DFT results

| compound | system | theory | remark | result |
|---|---|---|---|---|
| SiHMe3 adsorbed on hydroxylated monoclinic HfO2(001), with 7.6 bridging OH per nm² | associative (non-dissociative) adsorption at 0.95 nm⁻² | ωB97M-V//r2SCAN+rVV10 | not checked against measurements | E_ad (negative values indicate attraction to the surface) -0.73 eV |
| SiCl4 adsorbed at 5.7 CO nm⁻² precoverage on the Ni-terminated δ-Ni2Si(100) surface (axes b<a<c) | 1.05 nm² surface supercell | rev-vdW-DF2 | this method missed its lab check on clean surfaces | adsorption energy, with more negative values meaning stronger binding -0.50 eV |
| Ru(EtCp)2 adsorbed on fluorinated bixbyite In2O3(111), with 3.4 bridging F per nm² | associative (non-dissociative) adsorption at 0.56 nm⁻² | ωB97M-V//r2SCAN+rVV10 | not checked against measurements | E_ad (negative values indicate attraction to the surface) -1.41 eV |
| CH3 on CO-precovered Ru(0001) (5.9 CO/nm²) | 1.02 nm² surface supercell | optB88-vdW//rev-vdW-DF2 | the same calculation in rev-vdW-DF2 missed its lab check on clean surfaces | adsorption energy, with more negative values meaning stronger binding -2.35 eV; adsorption energy difference from the bare surface (positive if weaker) -0.02 eV |
| IrCl(CO)3 adsorbed on Si-terminated IrSi(011) (axes b < a < c) precovered with 7.6 Cl per nm² | 1.57 nm² cell | RPBE//rev-vdW-DF2 | the same calculation in rev-vdW-DF2 missed its lab check on clean surfaces; a bond is so stretched that an adsorbate may be little more than its pieces; the layer rearranges into a higher form than its reference, and a lower one may exist; an adsorbed state may be short-lived; it may split as it lands | adsorption energy, with more negative values meaning stronger binding 2.04 eV; adsorption energy difference from the bare surface (positive if weaker) 3.61 eV |
| SiH2Cl2 adsorbed on the Br-precovered (6.4 nm⁻²), Si-terminated (112) surface of tetragonal WSi2 | 1.24 nm² surface supercell | r2SCAN+rVV10//rev-vdW-DF2 | the same calculation in rev-vdW-DF2 missed its lab check on clean surfaces; the surface itself rearranges; an adsorbed state may be short-lived; the layer has a lower arrangement that the search missed | adsorption energy, with more negative values meaning stronger binding -0.40 eV; adsorption energy difference from the bare surface (positive if weaker) -0.01 eV |
| AlH(CH3)2/Al-terminated Al3Ta(110) with an F precoverage of 17.2 nm⁻² | 1.4 nm² surface supercell | optB88-vdW//rev-vdW-DF2 | the same calculation in rev-vdW-DF2 missed its lab check on clean surfaces; the surface itself rearranges; an adsorbed state may be short-lived; it may split as it lands; the layer has a lower arrangement that the search missed; may include a further rebuilding of the surface; the layer is metastable | adsorption energy, with more negative values meaning stronger binding -0.43 eV |
| SiMe3Cl adsorbed on AlN(0001), with three F for every four top Al atoms | coverage 1.00 per nm², intact | r2SCAN+rVV10 | not checked against measurements; the slab has an unscreened polarization field; at best metastable, as a reacted form is lower in r2SCAN+rVV10; a bond of the surface opens | E_ad (negative values indicate attraction to the surface) -1.86 eV |
| HCOOH on F-precovered Ir(211) (12.8 F/nm²) | 1.09 nm² surface supercell | rev-vdW-DF2 | this method missed its lab check on clean surfaces | adsorption energy, with more negative values meaning stronger binding -1.15 eV; adsorption energy difference from the bare surface (positive if weaker) -0.04 eV |
| BH2F adsorbed on the Rh(100) surface | - | r2SCAN+rVV10//rev-vdW-DF2 | the same calculation in rev-vdW-DF2 missed its lab check; some starts fell apart, so it may be short-lived | adsorption energy, with more negative values meaning stronger binding -0.14 eV; ΔE_form with BH3, HF and H2 gases as the energy reference -1.57 eV |
| Al(CH3)2Cl surface species on a NiAl(100) slab with aluminum termination | - | r2SCAN+rVV10//rev-vdW-DF2 | the same calculation in rev-vdW-DF2 missed its lab check | adsorption energy, with more negative values meaning stronger binding -2.16 eV; formation energy relative to Al(s), CH4(g), HCl(g) and H2(g) -1.93 eV |
| Si2Cl6 adsorbed on GaN(0001), with NH2 on three in four of the top Ga atoms and NH3 on the rest | coverage 0.95 per nm², intact | rev-vdW-DF2//r2SCAN+rVV10 | not checked against measurements; the slab has an unscreened polarization field; at best metastable, as a reacted form is lower in r2SCAN+rVV10 | E_ad (negative values indicate attraction to the surface) -0.43 eV |